CaYGa₃O₇ (Cmm2, no. 35); r2SCAN meta-GGA; average Bader volume per Ca atom: 12.9 Å^3; average Bader volume per Y atom: 13.2 Å^3; average Bader volume per Ga atom: 8.8 Å^3; average Bader volume per O atom: 15.2 Å^3
CaAu₄Ge₂ (C2/m, no. 12); r2SCAN meta-GGA; average Bader volume per Ca atom: 13.8 Å^3; average Bader volume per Au atom: 24.0 Å^3; average Bader volume per Ge atom: 17.2 Å^3
LaIr₂SnSb (P4/nmm, no. 129); r2SCAN meta-GGA; average Bader volume per La atom: 21.7 Å^3; average Bader volume per Ir atom: 24.0 Å^3; average Bader volume per Sn atom: 18.7 Å^3; average Bader volume per Sb atom: 20.1 Å^3
Cs₂EuF₆ (P-3m1, no. 164); r2SCAN meta-GGA; average Bader volume per Cs atom: 34.0 Å^3; average Bader volume per Eu atom: 13.8 Å^3; average Bader volume per F atom: 16.8 Å^3
Cu₂MgAlTe₄ (I-42m, no. 121); r2SCAN+rVV10; average Bader volume per Cu atom: 16.9 Å^3; average Bader volume per Mg atom: 7.5 Å^3; average Bader volume per Al atom: 8.7 Å^3; average Bader volume per Te atom: 43.4 Å^3
MnSnO₄ (I4₁md, no. 109); r2SCAN+U; average Bader volume per Mn atom: 6.9 Å^3; average Bader volume per Sn atom: 9.6 Å^3; average Bader volume per O atom: 11.9 Å^3
SrAlGe (P-6m2, no. 187); r2SCAN meta-GGA; average Bader volume per Sr atom: 20.6 Å^3; average Bader volume per Al atom: 16.7 Å^3; average Bader volume per Ge atom: 39.1 Å^3
HfNb₃Mn₄ (P4/mmm, no. 123); r2SCAN meta-GGA; average Bader volume per Hf atom: 13.2 Å^3; average Bader volume per Nb atom: 14.6 Å^3; average Bader volume per Mn atom: 14.7 Å^3
Na₂HgPtI₆ (P1, no. 1); r2SCAN+rVV10; average Bader volume per Na atom: 10.4 Å^3; average Bader volume per Hg atom: 26.3 Å^3; average Bader volume per Pt atom: 23.0 Å^3; average Bader volume per I atom: 47.9 Å^3
TaV₂P (Cmcm, no. 63); r2SCAN meta-GGA; average Bader volume per Ta atom: 16.6 Å^3; average Bader volume per V atom: 11.2 Å^3; average Bader volume per P atom: 16.6 Å^3
CaLaMnRuO6 (Pc); r2SCAN+U; average Bader volume per Ca atom: 11.6 Å^3; average Bader volume per La atom: 17.3 Å^3; average Bader volume per Mn atom: 8.8 Å^3; average Bader volume per Ru atom: 9.9 Å^3; average Bader volume per O atom: 12.4 Å^3
Cs2SiSe3 (C2/m); r2SCAN+rVV10; average Bader volume per Cs atom: 39.7 Å^3; average Bader volume per Si atom: 8.8 Å^3; average Bader volume per Se atom: 42.6 Å^3
tin(II) metaphosphate (SnP₂O₆) (Cc, no. 9); r2SCAN meta-GGA; average Bader volume per Sn atom: 25.6 Å^3; average Bader volume per P atom: 3.0 Å^3; average Bader volume per O atom: 17.4 Å^3
La₂Ir₄CuGe₃ (P-4m2, no. 115); r2SCAN meta-GGA; average Bader volume per La atom: 20.0 Å^3; average Bader volume per Ir atom: 21.9 Å^3; average Bader volume per Cu atom: 12.7 Å^3; average Bader volume per Ge atom: 14.6 Å^3
YbP₅ (P2₁, no. 4); r2SCAN meta-GGA; average Bader volume per Yb atom: 15.7 Å^3; average Bader volume per P atom: 20.9 Å^3
K₂MnIn₂O₆ (C2/m, no. 12); r2SCAN+U; average Bader volume per K atom: 18.7 Å^3; average Bader volume per Mn atom: 7.0 Å^3; average Bader volume per In atom: 12.1 Å^3; average Bader volume per O atom: 14.7 Å^3
Fe₃S₈ (R-3, no. 148); r2SCAN meta-GGA; average Bader volume per Fe atom: 9.2 Å^3; average Bader volume per S atom: 17.2 Å^3
TiCuZn₆ (P4/mmm, no. 123); r2SCAN meta-GGA; average Bader volume per Ti atom: 11.2 Å^3; average Bader volume per Cu atom: 13.4 Å^3; average Bader volume per Zn atom: 14.4 Å^3
Sr₂Ag₂NpS₅ (C2/m, no. 12); r2SCAN meta-GGA; average Bader volume per Ag atom: 20.6 Å^3; average Bader volume per Sr atom: 19.1 Å^3; average Bader volume per Np atom: 19.1 Å^3; average Bader volume per S atom: 27.7 Å^3
Cd(NO₃)₂·4H₂O (Fdd2, no. 43); r2SCAN+rVV10; average Bader volume per N atom: 5.5 Å^3; average Bader volume per H atom: 1.7 Å^3; average Bader volume per Cd atom: 13.8 Å^3; average Bader volume per O atom: 15.2 Å^3
LuCu₆O₈ (Fm-3m, no. 225); r2SCAN meta-GGA; average Bader volume per Lu atom: 10.9 Å^3; average Bader volume per Cu atom: 14.0 Å^3; average Bader volume per O atom: 11.8 Å^3
C₆H₈FNO₂ (P2₁2₁2₁, no. 19); r2SCAN+rVV10; average Bader volume per C atom: 6.9 Å^3; average Bader volume per H atom: 5.4 Å^3; average Bader volume per O atom: 13.6 Å^3; average Bader volume per N atom: 14.2 Å^3; average Bader volume per F atom: 13.8 Å^3
Ta₃Mo₄ (R-3m, no. 166); r2SCAN meta-GGA; average Bader volume per Ta atom: 15.6 Å^3; average Bader volume per Mo atom: 17.2 Å^3
Y₃Mg₂ (R-3c, no. 167); r2SCAN meta-GGA; average Bader volume per Y atom: 26.5 Å^3; average Bader volume per Mg atom: 33.4 Å^3
Ba₃TaP₄ (Pnma, no. 62); r2SCAN+rVV10; average Bader volume per Ba atom: 27.9 Å^3; average Bader volume per Ta atom: 17.4 Å^3; average Bader volume per P atom: 32.4 Å^3
RbCu2AuS2 (C2/m); r2SCAN+rVV10; average Bader volume per Rb atom: 27.2 Å^3; average Bader volume per Cu atom: 17.5 Å^3; average Bader volume per Au atom: 29.6 Å^3; average Bader volume per S atom: 27.5 Å^3
LaRuGa₃ (Pm-3m, no. 221); r2SCAN meta-GGA; average Bader volume per La atom: 20.6 Å^3; average Bader volume per Ru atom: 20.4 Å^3; average Bader volume per Ga atom: 18.0 Å^3
V₂GaN (R3m, no. 160); r2SCAN meta-GGA; average Bader volume per V atom: 9.8 Å^3; average Bader volume per Ga atom: 16.9 Å^3; average Bader volume per N atom: 9.4 Å^3
NaLiNi(PO₄)F (P2₁/c, no. 14); r2SCAN+U; average Bader volume per Na atom: 8.4 Å^3; average Bader volume per Li atom: 3.1 Å^3; average Bader volume per Ni atom: 8.8 Å^3; average Bader volume per P atom: 2.8 Å^3; average Bader volume per O atom: 14.9 Å^3; average Bader volume per F atom: 12.2 Å^3
monoclinic promethium oxide; r2SCAN meta-GGA; average Bader volume per Pm atom: 16.2 Å^3; average Bader volume per O atom: 14.8 Å^3
YHfB4 (P6/mmm); r2SCAN meta-GGA; average Bader volume per Y atom: 13.5 Å^3; average Bader volume per Hf atom: 11.4 Å^3; average Bader volume per B atom: 10.1 Å^3
ordered MoSe₁.₅S₀.₅ (P3m1, no. 156); r2SCAN+rVV10; average Bader volume per Mo atom: 13.4 Å^3; average Bader volume per Se atom: 23.6 Å^3; average Bader volume per S atom: 21.9 Å^3